Computed values

| Crystal | Space group | System | Theory | Remark | Bulk modulus [GPa] | measured |
|---|---|---|---|---|---|---|
| Ca₄P₂HBr | R3̄m | - | PBEsol | - | 34 | - |
| In₂Al₃N₄Sb | Imm2 | - | r2SCAN | - | 130 | - |
| Ti4WC4N | R-3m | - | SevenNet-0 (machine-learned potential) | - | 293 | - |
| LaAgZn₂ | Fm3̄m | - | HSE12 | - | 63 | - |
| Ba₅Bi₂OS | P4/mmm | - | PBEsol | - | 37 | - |
| Li₄MnVAs₃O₁₂ | P1 | - | r2SCAN | - | 78 | - |
| KInAs | C2/m | with the lattice vectors of RbInAs | r2SCAN | - | 18 | - |
| BaSrSbBr | R3m | with the lattice vectors of BaSrSbI | SevenNet-0 (machine-learned potential) | - | 22 | - |
| Cu₂Al₉ | P2₁/c | - | SevenNet-0 (machine-learned potential) | - | 80 | - |
| Hf3TiRh4Ge4 | Pm | - | PET-OMat-S (machine-learned potential) | - | 169 | - |
| Zr₃NiGa₂Al₃ | P6̄2m | - | SevenNet-l3i5 (machine-learned potential) | - | 119 | - |
| TaCu₃ | P6̄m2 | - | HSE06 | - | 132 | - |
| Sb2SSe2 | Cc | - | r2SCAN | doubtful: it relaxed to a cell whose proportions differ from the given one's by over 8% | 10 | - |
| YTaGe | P4/nmm | - | HSE06 | - | 114 | - |
| Ta₅W₂ | C2/m | - | EAM (force field) | - | 218 | - |
| Cd₂Hg₂ZnSe₅ | I4̄m2 | - | PBEsol | - | 54 | - |
| MnIr₂In₄ | R3̄m | - | PBEsol | not the ground state | 136 | - |
| YCu4Ga | Cmmm | - | PET-OMat-S (machine-learned potential) | - | 101 | - |
| KLiInAs | R3m | - | MACE-MPA-0 (machine-learned potential) | - | 21 | - |
| YLuFe2CGe2 | Cm | - | PET-OMat-S (machine-learned potential) | - | 117 | - |
| rock-salt SrO | Fm-3m | - | B3PW91 | doubtful | 92 | bulk modulus 87.3 GPa (298 K, adiabatic) |
| Hf₅SnN₈ | F4̄3m | - | r2SCAN | - | 221 | - |
| BaMoSe₄ | I4₁/a | - | PET-MAD-S 1.6 (machine-learned potential) | - | 28 | - |
| Ir3CuN | Pm-3m | - | PET-OMat-S (machine-learned potential) | - | 248 | - |